## Mg3IrO6 (R-3), absolute temperature 300 K
r2SCAN results
cubic forces at classical thermal displacements percent of harmonic: 16
four phonon percent of heat carrying phonons scattering: 5
tunnelling percent of conductivity: 11

## AgMgRhF6 (P-31c), absolute temperature 600 K
r2SCAN results
cubic forces at classical thermal displacements percent of harmonic: 28
four phonon percent of heat carrying phonons scattering: 23
tunnelling percent of conductivity: 32

## K2YbMgBi2 (P-4m2), absolute temperature 600 K
r2SCAN+rVV10 results
cubic forces at classical thermal displacements percent of harmonic: 30
four phonon percent of heat carrying phonons scattering: 14
tunnelling percent of conductivity: 8

## Ni2P2Se3S3 (P1), absolute temperature 600 K
r2SCAN+rVV10 results
cubic forces at classical thermal displacements percent of harmonic: 22
four phonon percent of heat carrying phonons scattering: 7
tunnelling percent of conductivity: 4